r²SCAN run on orthorhombic RhCo3 (Pmm2, no. 25) finished: unscreened plasma energy of free electrons = 5.45 eV, least unscreened plasma energy over polarisations = 5.23 eV, plasmonic quality −ε1/ε2 at 633 nm = 0.27, sunlight absorbed by an opaque piece = 32 %, daylight through a 10 nm film = 13 %, width of hyperbolic range = 0.00 eV
r²SCAN run on MgAgZn2 (I-4m2) finished: unscreened plasma energy of free electrons = 7.73 eV, least unscreened plasma energy over polarisations = 7.59 eV, lowest plasmon = 10.74 eV, plasmonic quality −ε1/ε2 at 633 nm = 0.90, sunlight absorbed by an opaque piece = 20 %, daylight through a 10 nm film = 17 %
r²SCAN run on hexagonal Ir6YSi4 (P-6m2, no. 187) finished: unscreened plasma energy of free electrons = 2.76 eV, least unscreened plasma energy over polarisations = 2.47 eV, lowest plasmon = 22.15 eV, sunlight absorbed by an opaque piece = 50 %, daylight through a 10 nm film = 24 %, width of hyperbolic range = 0.00 eV
r²SCAN run on tetragonal ZnRuHf2 (P4/mmm, no. 123) finished: unscreened plasma energy of free electrons = 3.18 eV, least unscreened plasma energy over polarisations = 2.99 eV, lowest plasmon = 6.28 eV, sunlight absorbed by an opaque piece = 45 %, daylight through a 10 nm film = 20 %, width of hyperbolic range = 0.00 eV
r²SCAN run on hexagonal ZnRh6As4 (P-6m2, no. 187) finished: unscreened plasma energy of free electrons = 2.78 eV, least unscreened plasma energy over polarisations = 2.42 eV, lowest plasmon = 20.42 eV, sunlight absorbed by an opaque piece = 47 %, daylight through a 10 nm film = 23 %, width of hyperbolic range = 0.00 eV
r²SCAN run on tetragonal InPdTi2 (P4/mmm, no. 123) finished: unscreened plasma energy of free electrons = 4.25 eV, least unscreened plasma energy over polarisations = 3.64 eV, lowest plasmon = 12.95 eV, plasmonic quality −ε1/ε2 at 633 nm = 0.02, sunlight absorbed by an opaque piece = 43 %, daylight through a 10 nm film = 28 %
r²SCAN run on TaV2Ga2 (C2/m) finished: unscreened plasma energy of free electrons = 3.44 eV, least unscreened plasma energy over polarisations = 2.75 eV, lowest plasmon = 19.09 eV, sunlight absorbed by an opaque piece = 43 %, daylight through a 10 nm film = 20 %, width of hyperbolic range = 0.00 eV
r²SCAN run on tetragonal Au2Sc5Sb (I4/mcm, no. 140) finished: unscreened plasma energy of free electrons = 1.96 eV, least unscreened plasma energy over polarisations = 1.65 eV, lowest plasmon = 13.77 eV, plasmonic quality −ε1/ε2 at 633 nm = 0.10, sunlight absorbed by an opaque piece = 47 %, daylight through a 10 nm film = 37 %
r²SCAN run on Nb4V2Mo3 (P-3m1) finished: unscreened plasma energy of free electrons = 5.66 eV, least unscreened plasma energy over polarisations = 5.42 eV, lowest plasmon = 10.94 eV, plasmonic quality −ε1/ε2 at 633 nm = 0.07, sunlight absorbed by an opaque piece = 33 %, daylight through a 10 nm film = 16 %
r²SCAN run on hexagonal V6YGe6 (P6/mmm, no. 191) finished: unscreened plasma energy of free electrons = 2.33 eV, least unscreened plasma energy over polarisations = 1.33 eV, lowest plasmon = 18.91 eV, sunlight absorbed by an opaque piece = 46 %, daylight through a 10 nm film = 27 %, width of hyperbolic range = 0.00 eV
r²SCAN run on Ba3Sn8Bi (P3m1) finished: unscreened plasma energy of free electrons = 2.04 eV, least unscreened plasma energy over polarisations = 1.87 eV, lowest plasmon = 11.42 eV, plasmonic quality −ε1/ε2 at 633 nm = 0.37, sunlight absorbed by an opaque piece = 33 %, daylight through a 10 nm film = 19 %
r²SCAN+rVV10 run on orthorhombic BiBa2Se4 (Pbam, no. 55) finished: unscreened plasma energy of free electrons = 1.83 eV, least unscreened plasma energy over polarisations = 1.34 eV, lowest plasmon = 1.59 eV, width of clear window above plasmon = 0.00 eV, sunlight absorbed by an opaque piece = 73 %, daylight through a 10 nm film = 77 %
r²SCAN run on tetragonal AuPd5As (P4/mmm, no. 123) finished: unscreened plasma energy of free electrons = 4.07 eV, least unscreened plasma energy over polarisations = 3.86 eV, plasmonic quality −ε1/ε2 at 633 nm = 0.26, sunlight absorbed by an opaque piece = 38 %, daylight through a 10 nm film = 27 %, width of hyperbolic range = 0.00 eV
r²SCAN run on orthorhombic Al8Co2Yb (Pbam, no. 55) finished: unscreened plasma energy of free electrons = 2.52 eV, least unscreened plasma energy over polarisations = 1.26 eV, lowest plasmon = 16.38 eV, sunlight absorbed by an opaque piece = 44 %, daylight through a 10 nm film = 20 %, width of hyperbolic range = 0.00 eV
r²SCAN run on monoclinic GaZn2La2 (C2/m, no. 12) finished: unscreened plasma energy of free electrons = 2.23 eV, least unscreened plasma energy over polarisations = 2.07 eV, lowest plasmon = 12.30 eV, plasmonic quality −ε1/ε2 at 633 nm = 0.10, sunlight absorbed by an opaque piece = 41 %, daylight through a 10 nm film = 21 %
r²SCAN run on hexagonal Pt2CaB (P6_222, no. 180) finished: unscreened plasma energy of free electrons = 3.29 eV, least unscreened plasma energy over polarisations = 2.59 eV, lowest plasmon = 11.05 eV, sunlight absorbed by an opaque piece = 44 %, daylight through a 10 nm film = 25 %, width of hyperbolic range = 0.00 eV